Calculated properties

Task: estimate the RPBE//rev-vdW-DF2 result for the dissociation step *SiI(CH3)3 → *SiI(CH3)2 + *CH3 on the (110) facet of Mo (remark: the path may rise further; only an estimate, as no saddle converged; further bonds break past the saddle; the top lies below the separated reactants or products).
Answer: activation energy from the adsorbed reactant 0.68 eV and Ea,app (from the gas-phase reactant) 0.56 eV

Task: estimate the transition-state theory on r2SCAN+rVV10 result for the reaction Al-O + H2O → Al-OH + H-O of one molecule with one Al-O bond in Zr2Al2O7 in non-crystalline form (at one 1.81 Å bond of the attacked AlO5 unit, selected for low transition-state energy, the leaving O bound to 1 Al and 2 Zr at 101° and 125° from the bond) (remark: not checked against measurements; a learned potential made the glass; other bonds change too; the search is unsure in glasses with a metal; the attacked bond doesn't fully break; no tunnelling or back reaction).
Answer: base-10 logarithm of the unimolecular rate constant in s⁻¹ for reaction of the pre-reactive complex at 400 °C 12.7, base-10 logarithm of the per-bond reaction rate in s⁻¹ under equilibrium with the gas phase (p = 1 bar, T = 400 °C) 3.1, base-10 logarithm of the unimolecular rate constant in s⁻¹ for reaction of the pre-reactive complex at 900 °C 13.0 and base-10 logarithm of the per-bond reaction rate in s⁻¹ under equilibrium with the gas phase (p = 1 bar, T = 900 °C) 3.8

Q: What does LAK ΔSCF on r2SCAN geometries give for the O atom (of those within 4 Å) whose 1s level changes most at an O vacancy holding two H (charge 0) in low-density amorphous InGaZnO4 (4.75 g/cm³) (remark: not checked against measurements; a learned potential made the glass)?
A: The average O 1s binding energy shift of 8 sites with respect to the O average in the defect-free film is -0.06 eV, the O 1s core-level binding energy shift relative to the O average in the defect-free film (minimum over 8 sites) is -0.58 eV, the ΔBE(O 1s) relative to the O mean in the defect-free film (max of 8 sites) is 0.60 eV and the 1σ scatter in ΔEB(O 1s) over 8 sites is 0.36 eV.

Task: estimate the r2SCAN+rVV10 result for a vacuum-separated ZrO2 (010) slab containing 12 cation layers and constructed from the monoclinic structure (space group P21/c) (clean surface) (remark: not checked against measurements; the k-mesh can miss a band edge).
Answer: ionisation potential averaged over the two faces 8.08 eV, electron affinity χ (two-surface average) 4.17 eV and computed band gap Eg (counting any surface states) 3.91 eV

Q: What does hybrid DFT (HSE06) give for As on O's site in monoclinic HfO2 [P21/c] (charge 0, spin 1/2, on the O site with 3 Hf at a mean 2.08 Å, about C1 symmetry, nucleus: O with 3 Hf at 2.06 to 2.14 Å, 3.14 Å from the atom with the most spin) (remark: this charge is never the stable one)?
A: The smallest-magnitude principal value of the ¹⁷O hyperfine tensor is -6.81 MHz, the oxygen-17 hyperfine interaction tensor eigenvalue with the middle absolute value is -7.01 MHz, the largest-magnitude principal value of the ¹⁷O hyperfine tensor is -16.9 MHz and the core spin-polarisation contribution to A_iso(¹⁷O) is 2.53 MHz.

Q: What does r2SCAN+rVV10 give for RuO4 adsorbed on a full inhibitor layer of octylphosphonic acid (bound by OctPO3H2 + OH* → PC8H18O3* + H2O; 4.1 per nm²) on amorphous SiO2 with 4.1 OH/nm² (lateral cell area: 1.45 nm²) (remark: not checked against measurements; one patch of a glass that a learned potential made; the slab has a lower form)?
A: The molecular ΔE_ads (negative for binding) is -0.60 eV.

Task: estimate the B2GP-PLYP-D3(BJ)//ωB97X-D3(BJ) result for the dissociative attachment process e + C2H5Cl → Cl⁻ + C2H5 in the gas phase (parent molecule: chloroethane) (remark: not checked against measurements).
Answer: thermodynamic energy threshold E_thr at 0 K -0.03 eV

Task: estimate the DFT (r2SCAN) result for a F dopant on a C site (FC) in 4H-SiC [P63mc] (4H polytype, hexagonal (h) C site, neutral, 1 unpaired electron, F relaxed off the site).
Answer: closest F···Si contact distance among Si atoms adjacent to F or to its site before relaxation 1.66 Å, fluorine–silicon separation (2nd closest Si atom neighbouring F or its initial position) 2.24 Å and F–Si distance (3rd to 4th nearest Si among the neighbors of F and of its initial site) 2.44 Å

Q: What does a collision-limit estimate on PBE0-D3(BJ) give for the gas-phase reaction Zr(NMe2)3(SH) → Zr(NMe2)3 + SH (remark: not checked against measurements)?
A: The log₁₀ of the upper-bound high-pressure-limit rate coefficient in s⁻¹ at 200 °C is -26.5, the log₁₀ of the upper-bound high-pressure-limit rate coefficient in s⁻¹ at 300 °C is -18.8 and the log₁₀ of the upper-bound high-pressure-limit rate coefficient in s⁻¹ at 400 °C is -13.5.

Task: estimate the HSE06-D3(BJ)//r2SCAN+rVV10 result for the reaction Si-H* + SiH2(NEt2)2 → Si-SiH2(NEt2)* + HNEt2 (ligand exchange on a hydrogen-ended surface) on H-terminated Si(100)-(2×1) with one H per dimer atom (1.18 nm² slab cell) (remark: not checked against measurements).
Answer: adsorption energy before reaction, E(adsorbed) − E(separated) -0.79 eV, energy of the separated products relative to the separated reactants -0.12 eV and energy of the separated products relative to the separated reactants, at the best site found -0.16 eV

Q: What does r2SCAN + Landauer transport give for Mo at the (11-23)[1-100] symmetric tilt boundary in hexagonal close-packed Ru (sitting substitutionally on Ru positions, solute excess counted as 3.63 solute atoms per nm²) (remark: this method missed its lab check on pure metals' clean boundaries; may not be converged)?
A: The increase in resistance-area product over the clean boundary is 0.013 fΩ m², the specific resistance (resistance × area) is 0.662 fΩ m², the mean probability of electron backscattering at the interface is 53.5 % and the Landauer conductance divided by cross-sectional area is 0.8087 ×10¹⁵ S/m².

Task: estimate the DFT (r2SCAN) result for the 180° domain wall on the (11-20) plane in wurtzite BN (a-plane (armchair) inversion domain boundary, -2% basal-plane biaxial strain) (remark: not checked against measurements).
Answer: γDW 1009.9 mJ/m², barrier to domain-wall propagation by one step, whole wall moving together 999.1 mJ/m² and polarization difference across the domain wall 439.2 μC cm⁻²

Q: What does hybrid DFT (HSE06) give for an Al dopant on a Si site neighboring an O vacancy (AlSi–VO) in Si2N2O [Cmc21] (charge 0, spin 1/2, about C1 symmetry, nucleus: N with 3 Si at 1.71 to 1.74 Å, 1.71 Å from the atom with the most spin, the 2nd highest in isotropic coupling's size of 3 such) (remark: this charge is never the stable one)?
A: The spin-up minus spin-down p occupation in the atom's PAW sphere is 0.049 electrons.

Task: estimate the PBEsol (partly with r2SCAN force constants) + T-matrix and Boltzmann transport result for a Sr dopant on an Al site (SrAl) in alpha-Al2O3 (1E20 defects/cm3 of charge -1, Sr relaxes away from the ideal site, phonon scattering by carriers not included) (remark: the same calculation in r2SCAN missed its lab check on dopants that give free carriers; the defect's scattering is probably a little low).
Answer: mean defect-induced phonon scattering rate at 2 THz 1.6 ns⁻¹, mean defect-induced phonon scattering rate at 3 THz 27 ns⁻¹, mean defect-induced phonon scattering rate at 4 THz 160 ns⁻¹, mean defect-induced phonon scattering rate at 6 THz 130 ns⁻¹, mean defect-induced phonon scattering rate at 8 THz 140 ns⁻¹ and mean defect-induced phonon scattering rate at 12 THz 210 ns⁻¹

Q: What does LAK give for substitutional Mg on the Hf site in the TiN(001)/m-HfO2(010)/TiN(001) metal–insulator–metal stack (site in the monoclinic-phase HfO2 film with 7 O bonds, 3.2 Å from the electrode's outermost plane at interface 1, 9.4×10¹³ cm⁻²) (remark: one site in one model; not checked against measurements)?
A: The formation energy at the electrode's Fermi level (against hcp Mg and hcp Hf) is 0.83 eV.

Q: What does r2SCAN on r2SCAN+rVV10 geometries give for an F atom (bonded to Mo; 3.9 Å above the adsorbate-free surface's top heavy atom) of intact adsorbed MoF6 on bare TiN(100) (coverage 0.86 per nm²)?
A: The net Bader charge of the fluorine atom in the ground state is -0.61 e, the q_Bader(F) with the core hole (hole charge included) is 0.02 e and the extra electrons in the adsorbate's Bader volumes with the core hole relative to the ground state (overestimate of charge transfer) is 0.83.